Calculated properties

When RhCl(PF3) + H2 → RhH2Cl(PF3) (gas phase, oxidative addition) is calculated with ωB97M-V//ωB97X-D3(BJ) (remark: this method missed its lab check on transition metals' reaction enthalpies), the enthalpy change of the reaction at 298 K is -111.7 kJ/mol, the Δ<sub>r</sub>G(100 °C, 1 bar) is -67.0 kJ/mol, the Δ<sub>r</sub>G(200 °C, 1 bar) is -54.7 kJ/mol, the Δ<sub>r</sub>G(300 °C, 1 bar) is -42.4 kJ/mol and the Δ<sub>r</sub>G(400 °C, 1 bar) is -30.0 kJ/mol.
When diffusion of interstitial H in VN (vanadium(III) nitride) (P-6m2) (direction of most rapid transport [001], excluding tunnelling effects) is calculated with r²SCAN + harmonic transition-state theory (remark: not checked against measurements), the log₁₀ D (D in m²/s) at 100 °C is -17.1, the log₁₀ D (D in m²/s) at 400 °C is -11.8, the log₁₀ D (D in m²/s) at 800 °C is -9.4, the activation energy for diffusion from the Arrhenius slope at 400 °C is 0.88 eV and the log₁₀ of the diffusivity prefactor in m²/s at 400 °C is -5.2.
When B at an interstitial site (B<sub>i</sub>) in rock-salt magnesium monoxide (charge state +3, free-carrier scattering neglected, defect concentration 1 × 10²⁰ cm⁻³, T = 300 K, RTA) is calculated with HSE06 (partly with r²SCAN force constants) + T-matrix and Boltzmann transport (remark: the same calculation in r2SCAN missed its lab check on dopants that give free carriers; the defect's scattering is probably a little low), the phonon frequency at 50% thermal conductivity accumulation is 5.0 THz and the phonon mean free path at 50% cumulative thermal conductivity is 33 nm.
When the N–N complex (N<sub>O</sub>–N<sub>O</sub>) in corundum (aluminum(III) oxide) (charge +1, spin 1/2, about C1 symmetry, nucleus: Al with 4 O at 1.76 to 2.22 Å and 2 N at 1.86 to 2.05 Å, 2.05 Å from the atom with the most spin) is calculated with PBEsol on HSE06 geometries (remark: the isotropic part lacks core polarization), the ²⁷Al isotropic hyperfine coupling constant is -2.32 MHz and the ²⁷Al anisotropic hyperfine constant b (A∥ = a + 2b) is 3.71 MHz.
We ran PBE0-D3(BJ)//ωB97X-D3(BJ) on the gas-phase DI process e⁻ + Mo(OH)<sub>2</sub> → 2e⁻ + Mo(OH)⁺ + OH (remark: not checked against measurements) and found that its 0 K thermochemical limit for the reaction is 11.73 eV.
When a single W adatom on α-cristobalite SiO2(101) with 4.9 Si-CH3 per nm² (unreacted adsorbed state) is calculated with PBEsol (remark: the same calculation in r2SCAN+rVV10 missed its lab check; rests on an intact structure that is metastable against reacting with the surface), the adsorption energy relative to the isolated gas-phase atom (positive = exothermic) is 0.22 eV.
When layered hexagonal (held flat) GaN with Y on 33.3% of the cation sites (clamped to the wurtzite phase's (0001) plane at +1% biaxial strain, one quasi-random Ga32Y16N48 cell) is calculated with HSE06 on r²SCAN+rVV10 geometries (remark: this method missed its lab check), the calculated band gap (counting any defect levels) is 2.54 eV.
When Yb-doped m-HfO<sub>2</sub> (P21/c), 6.25 cat% Yb, with 1.56% compensating O vacancies (unstressed, disorder represented by a single Hf<sub>30</sub>Yb<sub>2</sub>O<sub>63</sub> quasirandom cell) is calculated with LDA (remark: not checked against measurements), the shortest pseudocubic lattice parameter is 5.067 Å, the b<sub>pc</sub> (a<sub>pc</sub> ≤ b<sub>pc</sub> ≤ c<sub>pc</sub>) is 5.151 Å and the longest pseudocubic lattice constant is 5.228 Å.
We ran transition-state theory on rev-vdW-DF2//r²SCAN+rVV10 (no better than guessing on published processes) on the initial uptake of tetrakis(ethylmethylamido)hafnium after the inhibitor acetic acid (100 Pa; a layer with a one-molecule gap in each cell wherever it stays) on W(110) (bare) against a-Si<sub>3</sub>N<sub>4</sub> terminated by NH<sub>2</sub> at 4.3 per nm² and NH at 4.3 per nm² (precursor partial pressure 10 Pa) (remark: this method missed its lab check on sticking probabilities; first steps on ideal surfaces, not a film's selectivity; one patch of a glass that a learned potential made; the slab has a lower form; this approach missed its lab check on selectivity; uptake on Si3N4 may be too low; uptake on W(110) is rough) and found that its decadic logarithm of the uptake rate ratio r(W(110))/r(Si<sub>3</sub>N<sub>4</sub>) at 150 °C is -14.7, its decadic logarithm of the uptake rate ratio r(W(110))/r(Si<sub>3</sub>N<sub>4</sub>) at 250 °C is -12.4 and its decadic logarithm of the uptake rate ratio r(W(110))/r(Si<sub>3</sub>N<sub>4</sub>) at 350 °C is -10.9.
We ran rev-vdW-DF2 on the band of the bend of NH bonded to three Al (the 2nd highest in wavenumber of 4 such; one mode per cell) at the reacting site after the step N-H* + SiMe3(NMe2) → N-SiMe3* + HNMe2 on AlN(10-10), with one NH2 on each top Al and one H on each top N (0.9 nm² cell) (remark: not checked against measurements; the product may have lower forms) and found that its IR intensity per cell with the field normal to the surface is 0.3 km/mol.
We ran PBE0-D3(BJ)//ωB97X-D3(BJ) on gaseous In(O2CH) (name: (formato)indium) (remark: not checked against measurements) and found that its VIE is 9.11 eV, its adiabatic IP is 9.00 eV, its electron affinity at the fixed neutral geometry is 0.30 eV, its adiabatic electron affinity E<sub>ea</sub> is 0.38 eV and its VDE (anion) is 0.52 eV.
We ran HSE06 on r²SCAN geometries on a Zn atom (neighbours O at 1.86, 1.90 and 2.11 Å; nearest metal Ga at 2.75 Å; 2.11 Å from the defect) at an O vacancy (charge +1; the missing O was bonded to 2 Ga and 1 Zn; nearest metals Ga at 1.8 Å, Ga at 1.8 Å, Zn at 2.1 Å, Zn at 2.9 Å and Zn at 3.6 Å) in low-density amorphous structure of InGaZnO<sub>4</sub> at 5.24 grams per cubic centimetre (remark: not checked against measurements; a learned potential made the glass; the structure isn't a minimum in HSE06; the isotropic part lacks core polarization; this form is never the stable one in HSE06) and found that its zinc-67 isotropic hyperfine constant is 24.9 MHz, its ⁶⁷Zn HFC tensor principal value of least magnitude is 15.6 MHz, its principal ⁶⁷Zn hyperfine coupling constant of intermediate magnitude is 19.6 MHz and its largest-magnitude principal value of the ⁶⁷Zn hyperfine tensor is 39.5 MHz.
We ran DLPNO-CCSD(T)/CBS//B3LYP-D4 plus ωB97M-V/SMD solvation with no outer waters on [Al(HO<sub>2</sub>)<sub>2</sub>(H<sub>2</sub>O)<sub>4</sub>]⁺(aq) + HO<sub>2</sub>⁻(aq) ⇌ [Al(HO<sub>2</sub>)<sub>3</sub>(H<sub>2</sub>O)<sub>3</sub>](aq) + H<sub>2</sub>O (ligand, in any protonation state: peroxide) (remark: the same calculation in ωB97M-V/SMD missed its lab check; the method's mean absolute error on like measurements is 9.5 log units) and found that its log₁₀ K<sub>bind</sub> (25 °C) is 13.8.
When crystalline germanium (Fd-3m) doped to 1.4×10²¹ cm⁻³ with substitutional lead (3.12 atomic percent) (periodic arrangement of neutral dopant atoms, undoped bulk r2SCAN cell dimensions, without spin-orbit coupling, E<sub>CBM</sub> evaluated at L) is calculated with r2SCAN (remark: not checked against measurements), the number of itinerant carriers in the host bands per dopant is 0.00.
We ran transition-state theory on RPBE with r²SCAN+rVV10's prefactor on a single Ru atom adsorbed on Rh(100) (remark: the same calculation in r2SCAN+rVV10 missed its lab check on barriers; functionals disagree on its spin; the prefactor is assumed, and may be tenfold off) and found that its per-path rate constant for adatom exchange with a surface atom at 25 °C is 0.00074 s⁻¹, its per-path rate constant for adatom exchange with a surface atom at 100 °C is 0.99 s⁻¹, its per-path rate constant for adatom exchange with a surface atom at 250 °C is 3600 s⁻¹ and its per-path rate constant for adatom exchange with a surface atom at 400 °C is 340000 s⁻¹.
When the reaction Ge2H6(g) + H* → GeH3* + GeH4(g) (exchange with a surface group; the molecule's Ge atom gives one of its own H atoms to the leaving group, and takes the surface's) at a surface Si atom on H-covered Si0.5Ge0.5(001)-2×1, strained to the lattice of Si (−2.0%) (2.36 nm² cell) is calculated with transition-state theory on RPBE//r²SCAN+rVV10 (remark: not checked against measurements; a lower path may exist; one random arrangement of the alloy), the common logarithm of the barrier-crossing frequency per free site, in s⁻¹, from the gas at 1 Torr and 400 °C is -11.2, the common logarithm of the barrier-crossing frequency per free site, in s⁻¹, from the gas at 1 Torr and 600 °C is -7.9, the common logarithm of the barrier-crossing frequency per free site, in s⁻¹, from the gas at 1 Torr and 800 °C is -5.9 and the common logarithm of the barrier-crossing frequency per free site, in s⁻¹, from the gas at 1 Torr and 1000 °C is -4.4.
We ran optB88-vdW//rev-vdW-DF2 on the reaction acac* + N2H4* → Hacac* + NH2NH* on Cu(111) (Hacac: acetylacetone (enol), acac: acetylacetonate) (remark: the same calculation in rev-vdW-DF2 missed its lab check; a lower minimum lies just before the saddle) and found that its barrier height from the separately adsorbed reactants is 0.35 eV.
When bare Os<sub>2</sub>Al<sub>3</sub>-type Ru<sub>2</sub>Al<sub>3</sub>(110) with an atomically flat surface (primitive 2D unit cell of the surface) is calculated with r2SCAN (remark: not checked against measurements), the probability of electron reflection into another band is 0.39.
We ran HSE06 ΔSCF on a Si atom (bonded to 1 H at 1.49 Å and 3 Si at 2.32 to 2.33 Å; bonded to the added H; 5.4 Å into the Si from the interface) at a Si vacancy with added 2 H (charge +1; spin moment 1 μB; 3.8 Å into the Si from the interface) in a stack of Si<sub>3</sub>N<sub>4</sub> on (001)-oriented Si (remark: atoms' shifts narrowly missed their lab check; one small model of the interface; the mean of any spin-split line; the frozen core made Si's shifts 12% too large in test molecules) and found that its ΔBE(Si 2p) vs. the interior mean of defect-free Si is 0.07 eV.
We ran r²SCAN+rVV10//rev-vdW-DF2 on CH<sub>3</sub>CH<sub>2</sub>OH on Co(0001) (remark: the same calculation in rev-vdW-DF2 missed its lab check) and found that its E<sub>ad</sub> (negative = bound) is -0.78 eV and its formation energy relative to CH<sub>4</sub>(g), H<sub>2</sub>O(g) and H<sub>2</sub>(g) is 1.06 eV.
We ran RPBE//rev-vdW-DF2 on CHC on Ir(211) (remark: the same calculation in rev-vdW-DF2 missed its lab check) and found that its formation energy w.r.t. CH<sub>4</sub>(g) + H<sub>2</sub>(g) is 2.25 eV.
When HfO<sub>2</sub> (polar orthorhombic Pca2₁) doped with Y on 18.8% of the cation sublattice and charge-balanced by vacancies on 4.69% of O sites (0 GPa, Hf<sub>26</sub>Y<sub>6</sub>O<sub>61</sub> quasirandom supercell, single configuration, single domain, 1-axis on the long axis, 3-axis on the polarization vector as defined from cubic fluorite) is calculated with r²SCAN+rVV10 (remark: not checked against measurements; the polar phase is strongly distorted), the e33 piezoelectric coefficient is -0.14 C m⁻², the e31 piezoelectric coefficient is 0.58 C m⁻², the e32 piezoelectric coefficient is -0.04 C m⁻², the e15 piezoelectric coefficient is 0.28 C m⁻² and the e24 piezoelectric coefficient is 0.64 C m⁻².
We ran r²SCAN molecular dynamics on one impact of a neutral 6.8 eV Xe atom on pristine platinum (111) surface (incident at 30° from the normal, on a line that passes 0.61 Å from Pt at the top and 0.42 Å from Pt 2.3 Å below the top, slab at 0 K, depths below the host's highest atom, negative above it) (remark: one trajectory, not a mean) and found that its change in potential energy ΔU at t = 346.2 fs is 1.78 eV.
We ran rev-vdW-DF2 on the reaction cyclo[CH(Si)CHCHCHCH]* → (Cp)* + Si* on Si/Ti-terminated C54-TiSi2(131) (axes a < b < c) (remark: not checked against measurements) and found that its reaction energy with each species adsorbed separately is -1.10 eV.
We ran PBE0-D3(BJ)//ωB97X-D3(BJ) on the gas-phase ion-pair formation e⁻ + tBuSH → (CH3)2CSH⁺ + CH3⁻ + e⁻ (parent molecule: tert-butanethiol) (remark: not checked against measurements) and found that its 0 K thermochemical limit for the reaction is 9.89 eV.
When the electron-induced dipolar dissociation of gaseous CF<sub>3</sub>CN into F⁻ and CF<sub>2</sub>CN⁺ (parent molecule: trifluoroacetonitrile) is calculated with B2GP-PLYP-D3(BJ)//ωB97X-D3(BJ) (remark: not checked against measurements), the 0 K thermochemical limit for the reaction is 11.04 eV.
When the gas-phase dissociative ionization e⁻ + SnMe3Ph → SnMe3⁺ + Ph + 2 e⁻ is calculated with B2GP-PLYP-D3(BJ)//ωB97X-D3(BJ) (remark: not checked against measurements), the 0 K thermochemical limit for the reaction is 9.79 eV.
We ran r²SCAN+rVV10 on the reaction Ga(C2H5)3(g) → Ga(C2H5)2* + C2H5* (dissociative adsorption) at the two atoms of one dimer (bare Si and bare Si) on otherwise H-covered Si(001)-2×1 (2.36 nm² cell) (remark: not checked against measurements) and found that its ΔE<sub>ads</sub> before reaction (negative if bound) is -1.18 eV and its reaction energy relative to the separated reactants is -3.16 eV.
When In on C's site in C (Fd-3m) (in its lowest form at each charge) is calculated with HSE06, the thermodynamic transition level ε(+1/0) relative to the valence band maximum at a hydrostatic volumetric strain of -1.5% is 0.722 eV, the thermodynamic transition level ε(+1/0) relative to the valence band maximum at a hydrostatic volumetric strain of +1.5% is 0.700 eV, the charge transition level ε(+1/0) relative to the VBM at -2% biaxial strain in the (001) plane, most favorable defect orientation is 0.666 eV, the charge transition level ε(+1/0) relative to the VBM at +2% biaxial strain in the (001) plane, most favorable defect orientation is 0.447 eV and the ε(+1/0) − E<sub>VBM</sub> for the lowest-energy orientation under [110] uniaxial stress at -1% strain is 0.652 eV.
We ran PW6B95-D3(BJ)//ωB97X-D3(BJ) on the gas-phase ligand exchange Ru(C2H5)Cp(CO)2 + AlH3 → RuHCp(CO)2 + AlH2(C2H5) (remark: not checked against measurements) and found that its enthalpy change of the reaction at 298 K is -57.8 kJ/mol.
When the reaction Ru(hfac)(CO)2* → Ru(hfac)(CO)* + CO* on Ru(0001) (hfac: hexafluoroacetylacetonate) is calculated with rev-vdW-DF2 (remark: this method missed its lab check), the transition-state energy relative to the adsorbed reactant is 0.52 eV.
When the gas-phase dissociation SeMeCl⁺ → SeCl + CH3⁺ is calculated with ωB97M-V//ωB97X-D3(BJ) (remark: not checked against measurements), the energy of dissociation at 0 K is 3.56 eV.